## a CuInP2S6-type monolayer of CuInP2S6, in a form that is antipolar, with alternate rows of cells reversed, on the polar form's lattice
r²SCAN results
remark: not checked against measurements
relative energy with respect to the polar structure: -47.7 meV per 10-atom cell